When the MoSi2(10-11) surface reaction C2H4* → CH2CH* + H* (hexagonal crystal structure, Si-terminated slab) is calculated with rev-vdW-DF2 (remark: this method missed its lab check), the Ea from the adsorbed reactant is 0.75 eV and the ETS relative to the gas-phase reactant is -0.69 eV. We ran rev-vdW-DF2 on the reaction Ir(EtCp)* → Ir(cyclo[C(CHCH3)CHCHCHCH])* + H* on Al/Ir-terminated IrAl(110) (remark: this method missed its lab check) and found that its Ea from the adsorbed reactant is 0.61 eV. We ran optB88-vdW//rev-vdW-DF2 on the decomposition of the PF adsorbate to F and P adatoms on ruthenium (0001) (remark: the same calculation in rev-vdW-DF2 missed its lab check) and found that its Ea from the adsorbed reactant is 0.82 eV. When cyclo[CCH(O)CH2CH2CCHCH2CH]* → cyclo[CCH(O)CH2CH2CCHCHCH]* + H* on Rh(211) is calculated with rev-vdW-DF2 (remark: this method missed its lab check), the Ea from the adsorbed reactant is 0.48 eV. We ran rev-vdW-DF2 on the reaction BO* → B* + O* on Ru/Si-terminated CsCl-type RuSi(110) (remark: this method missed its lab check; the surface itself rearranges) and found that its Ea from the adsorbed reactant is 2.29 eV. When CHC_ads → C2_ads + H_ads on silicon-terminated TiSi2(111) with the C54 structure is calculated with rev-vdW-DF2 (remark: this method missed its lab check; the surface itself rearranges), the Ea from the adsorbed reactant is 1.26 eV. When MoOF2(ads) → MoF2(ads) + O(ads) on the Mo(110) surface is calculated with r2SCAN+rVV10//rev-vdW-DF2 (remark: the same calculation in rev-vdW-DF2 missed its lab check; the saddle has no imaginary mode on a rigid slab; the barrier may be too low, as DFT didn't follow the whole path), the Ea from the adsorbed reactant is 0.24 eV. We ran optB88-vdW//rev-vdW-DF2 on CNH(ads) → CN(ads) + H(ads) on Ti5Si3(0001) with mixed Si/Ti termination (remark: the same calculation in rev-vdW-DF2 missed its lab check; the program warned about an electronic state) and found that its Ea from the adsorbed reactant is 1.02 eV. We ran RPBE//rev-vdW-DF2 on the formation of Al(CH3CH(CH2)CH3)(Me-amd)* and CH3CH(CH2)CH3* from the surface-bound amidinate complex Al(CH3CH(CH2)CH3)2(Me-amd) on the Al/Ni-terminated (110) facet of NiAl (Me-amd: N,N'-dimethylacetamidinate) (remark: the reactant is unbound in this method, so this means little) and found that its Ea from the adsorbed reactant is 0.33 eV. We ran r2SCAN+rVV10//rev-vdW-DF2 on Cl–H bond scission in adsorbed HCl on Ir(111) with a Cl precoverage of 6.8 × 10^14 cm⁻² (in-plane cell area 1.03 nm²) (remark: the same calculation in rev-vdW-DF2 missed its lab check on clean surfaces' barriers; an adsorbed state may be short-lived) and found that its Ea from the adsorbed reactant is 0.02 eV. We ran RPBE//rev-vdW-DF2 on the reaction AlHF2* → AlF2* + H* on W(110) and found that its Ea from the adsorbed reactant is 0.03 eV and its ETS relative to the gas-phase reactant is -1.92 eV. We ran rev-vdW-DF2 on the reaction Rh(CH2CHCH2)3* → Rh(CH2CHCH2)2(CH2CHCH)* + H* on Al/Rh-terminated RhAl(110) (remark: this method missed its lab check; the barrier may be too low, as DFT didn't follow the whole path) and found that its Ea from the adsorbed reactant is 0.57 eV and its ETS relative to the gas-phase reactant is -0.23 eV. When CHCH2OH(ads) → CCH2OH(ads) + H(ads) on the Co(0001) surface is calculated with r2SCAN+rVV10//rev-vdW-DF2 (remark: the same calculation in rev-vdW-DF2 missed its lab check), the Ea from the adsorbed reactant is 0.49 eV. We ran rev-vdW-DF2 on the reaction CH3CHC(CH)CHCHCH* → CHCHCHCCH* + CH3CH* on Si-terminated CoSi2(111) (remark: this method missed its lab check) and found that its Ea from the adsorbed reactant is 0.97 eV. We ran r2SCAN+rVV10//rev-vdW-DF2 on dissociation of adsorbed C2H4 into CH2CH* and H* on Si-terminated t-WSi2(112) (tetragonal) (remark: the same calculation in rev-vdW-DF2 missed its lab check) and found that its Ea from the adsorbed reactant is 1.31 eV and its ETS relative to the gas-phase reactant is -0.31 eV. When RuH2(PF3)(ads) → RuH2(ads) + PF3(ads) on RuAl(100) with Al termination is calculated with rev-vdW-DF2 (remark: this method missed its lab check), the Ea from the adsorbed reactant is 1.72 eV. We ran optB88-vdW//rev-vdW-DF2 on CH3CH(CH2)NCHCNC(CH2)CH2* → CH3CH(CH2)NCHCNCCH2* + CH2* on Ni-terminated δ-Ni2Si(100) (lattice parameters b < a < c) (remark: the same calculation in rev-vdW-DF2 missed its lab check) and found that its Ea from the adsorbed reactant is 1.36 eV. We ran r2SCAN+rVV10//rev-vdW-DF2 on breakdown of CHCC already adsorbed on nickel (111) into CH* and C2* (remark: the same calculation in rev-vdW-DF2 missed its lab check) and found that its Ea from the adsorbed reactant is 1.20 eV. We ran RPBE//rev-vdW-DF2 on SiH2CH3(ads) → CH3(ads) + SiH2(ads) on Mo3Si(110) with Si termination and found that its Ea from the adsorbed reactant is 1.08 eV. We ran optB88-vdW//rev-vdW-DF2 on CH3CH2CH2_ads → CH3CHCH2_ads + H_ads on aluminum-terminated theta-phase CuAl2(001) (remark: the same calculation in rev-vdW-DF2 missed its lab check) and found that its Ea from the adsorbed reactant is 1.07 eV.